Crystal & Case & Method & Remark & Result \\
\hline
α-SiO$_{2}$(0001) (quartz) with 9.7 geminal Si–OH groups per nm² & C atom (in CH2; bonded to 2 H, and to O and Si of the surface) of reacted CH2 (turned into CH3O (with OH from the slab, on Si)), coverage 0.70 per nm² & PBEsol ΔSCF on r²SCAN+rVV10 geometries & its lab check passed, but had no case like this; other products may be lower & binding energy E$_{b}$ of the carbon 1s level with respect to the vacuum level of the surface without adsorbates (calibrated to one measured line) 291.68 eV \\
O-precovered Ru(0001) (0.25 ML, hcp sites, 2×2) & C atom (bonded to 3 H and Hf) of intact adsorbed HfCp2Me2, coverage 0.99 per nm² & PBEsol ΔSCF on r²SCAN+rVV10 geometries & its lab check passed, but had no case like this; at best metastable, as a reacted form is lower; the hole is probably overscreened in this small cell & C 1s BE (vs. E$_{F}$, one-point calibration to experiment) 283.69 eV \\
hydroxyl-terminated α-Al$_{2}$O$_{3}$(0001) at a bridging OH coverage of 15.3 nm⁻² & C atom (in a molecule with no bond to the surface; bonded to H and 2 C) of intact adsorbed acetylacetone (enol), coverage 0.73 per nm² & PBEsol ΔSCF on r²SCAN+rVV10 geometries & - & binding energy E$_{b}$ of the carbon 1s level with respect to the vacuum level of the surface without adsorbates (calibrated to one measured line) 289.39 eV \\
bare (0001) β-Si$_{3}$N$_{4}$ & C atom (in CH3; bonded to 3 H, and to Si of the surface; one of 2 alike) of reacted AlMe2Cl (split into Al (on N), 2 × CH3 (on Si) and Cl (on Si)), coverage 0.67 per nm² & HSE06 ΔSCF on r²SCAN+rVV10 geometries & its lab check passed, but had no case like this; the surface is metastable, as it has a lower form; other products may be lower & binding energy E$_{b}$ of the carbon 1s level with respect to the vacuum level of the surface without adsorbates (calibrated to one measured line) 289.39 eV \\
Mo(110) slab with a p(2×1) array of O adatoms in threefold-coordinated hollows (½ monolayer) & C atom (bonded to 2 H and 2 C; C-C 1.52 to 1.53 Å) of intact adsorbed HexSH, coverage 0.89 per nm² & r²SCAN ΔSCF on r²SCAN+rVV10 geometries & its lab check passed, but had no case like this; at best metastable, as a reacted form is lower; the hole is probably overscreened in this small cell & C 1s BE (vs. E$_{F}$, one-point calibration to experiment) 285.46 eV \\
a-HfO$_{2}$ (6.7 OH/nm²) & C atom (bonded to 2 C and S) of intact adsorbed PhSH, coverage 0.84 per nm² & PBEsol ΔSCF on r²SCAN+rVV10 geometries & its lab check passed, but had no case like this; one small patch, and a learned potential made the glass & binding energy E$_{b}$ of the carbon 1s level with respect to the vacuum level of the surface without adsorbates (calibrated to one measured line) 290.49 eV \\
Si(100)-(2×1):H,OH with one of each on every dimer and all OH along the same edge of the row & C atom (in a molecule with no bond to the surface; bonded to H and 2 O) of intact adsorbed HCOOH, coverage 0.85 per nm² & HSE06 ΔSCF on r²SCAN+rVV10 geometries & at best metastable, as a reacted form is lower; less sure, as electrons probably drifted into a level that the hole pulls down; a charge-transfer final state, so the main line may lie higher & binding energy E$_{b}$ of the carbon 1s level with respect to the vacuum level of the surface without adsorbates (calibrated to one measured line) 293.24 eV \\
bare Rh(111) & C atom (bonded to 3 H and N) of intact adsorbed MeNH2, coverage 1.01 per nm² & r²SCAN ΔSCF on r²SCAN+rVV10 geometries & its lab check passed, but had no case like this & C 1s BE (vs. E$_{F}$, one-point calibration to experiment) 285.73 eV \\